| Compound | Symmetry | System | Method | Remark | Result |
|---|---|---|---|---|---|
| cadmium telluride (CdTe) | - | Cu atom occupying a Cd lattice site (Cu_Cd), in its lowest form at each charge | r²SCAN | not checked against measurements | lowest principal value of the elastic dipole (positive if it expands the crystal) (charge 0) -7.5 eV; middle principal value of the elastic dipole (positive if it expands the crystal) (charge 0) -5.1 eV; highest principal value of the elastic dipole (positive if it expands the crystal) (charge 0) -5.1 eV |
| diamond cubic Si | Fd-3m | Au on Si's site next to Sb on Si's site, in its lowest form at each charge | r²SCAN | - | lowest principal value of the elastic dipole (positive if it expands the crystal) (charge -1, Fermi level at the valence band top) 3.9 eV; middle principal value of the elastic dipole (positive if it expands the crystal) (charge -1, Fermi level at the valence band top) 10.9 eV; highest principal value of the elastic dipole (positive if it expands the crystal) (charge -1, Fermi level at the valence band top) 12.4 eV |